- cubic perovskite cesium magnesium chloride, at a pressure of 2 GPa: r2SCAN lowest optical phonon at the zone centre (negative if imaginary) 94.08 cm⁻¹, mean electronic relative permittivity 2.928, long-wavelength refractive index (mean over directions) 1.711, birefringence (extraordinary less ordinary index) 0.000
- Al3In3SbAs5 (Cm): PBEsol bulk modulus 55 GPa
- Ba3GeO5 (P-43m, no. 215): r2SCAN+rVV10 formation energy -2.8 eV per atom
- Ba2SrPbPt2O6 (Cm): r2SCAN (remark: doubtful) mean electron effective mass 0.42 electron masses
- Rb2AgRhH6 (P-3m1): GW (G0W0@HSE06) computed band gap 4.6 eV
- KNaF2 (R-3m, no. 166): HSE06 computed band gap 5.6 eV
- TeSe3O8 (Ama2, no. 40), -3% [010] uniaxial strain: r2SCAN+D3(BJ) lowest optical phonon at the zone centre (negative if imaginary) 33.44 cm⁻¹
- TiTaS3Se (P3m1, no. 156): LDA formation energy -1.3 eV per atom
- InGaAl2P4 (Cm, no. 8): WC computed smallest direct gap 1.627 eV
- Cr3N (P6322), -4.5% biaxial strain in the (0001) plane: PET-OMat-S (machine-learned potential) (remark: without LO-TO splitting) highest zone-center phonon frequency 726 cm⁻¹
- CsTe (Pbam, no. 55): revPBE0 computed smallest direct gap 2.650 eV
- SiGe (P-6m2, no. 187), shear strain of +2.4% between the [0001] and [11-20] directions: PBEsol energy relative to the unstrained cell 1.794 meV/atom, shear stress 1.113 GPa